First-principles data

Formula & Case & Theory & Density of states within about 0.2 eV of the Fermi level [states/eV per atom] & Mean Fermi velocity [10⁵ m/s] & Drude plasma energy (mean over directions) [eV] & Energy relative to the unstrained cell [meV/atom] & Mean in-plane stress, positive in tension [GPa] \\
\hline
β-LiAl & +2.25% isotropic strain within the (110) plane & r2SCAN & 0.155 & 5.466 & 2.671 & 6.195 & 2.671 \\